We ran DFT-PBEsol on SnB2TiO6 [R-3] ((11-20) plane strained biaxially by -0.8%) and found that its theoretical energy band gap is 1.83 eV.
When Cs2PtCl2Br2 [Pmm2] ((001) plane strained biaxially by -1%) is calculated with hybrid DFT (HSE06), the theoretical energy band gap is 3.37 eV.
We ran BEEF-vdW on Fe3GaZn2 [P6/mmm] (in the unit cell of Fe3GaSn2) and found that its theoretical energy band gap is 0.00 eV.
When SiGe [P21] is calculated with hybrid DFT (HSE06), the theoretical energy band gap is 1.44 eV. Experimentally, Si0.5Ge0.5 (alloy, amorphous) has an optical gap of 1.45 eV (film, hydrogenated a-Si,Ge:H, about 50 at.% Ge, glow discharge, Tauc plot).
When SrPd2SiSb [I4mm] is calculated with rev-vdW-DF2, the theoretical energy band gap is 0.00 eV.
When Mg2LaZn2 [I4/mmm] (-2% biaxial strain in the (110) plane) is calculated with vdW-DF2, the theoretical energy band gap is 0.00 eV.
When HfZn [Pm-3m] is calculated with hybrid DFT (HSE06), the theoretical energy band gap is 0.00 eV.
We ran WC on AuSiAs [R3m] (ε_[11-20] = -1.5%, uniaxial) and found that its theoretical energy band gap is 0.49 eV.
We ran HSE12s on ZrTi2SnS8 [P2/m] and found that its theoretical energy band gap is 0.75 eV.
When Ga5P2As2Sb [R3m] is calculated with evGW@r2SCAN, the theoretical energy band gap is 0.90 eV.
When SnGeSi2O8 [Immm] is calculated with MS2, the theoretical energy band gap is 3.10 eV.
We ran r2SCANh on MgCdSn2As4 [I-4] and found that its theoretical energy band gap is 0.91 eV.
We ran hybrid DFT (HSE06) on Mg2CdZnO4 [I-42m] and found that its theoretical energy band gap is 2.99 eV.
When Cu6InAl [P-6m2] is calculated with DFT (r2SCAN), the theoretical energy band gap is 0.00 eV.
We ran DFT (r2SCAN) on Li4AuI2Cl [P2/m] and found that its theoretical energy band gap is 2.05 eV.
We ran hybrid DFT (HSE06) on InAl2P2N [P3m1] and found that its theoretical energy band gap is 0.79 eV.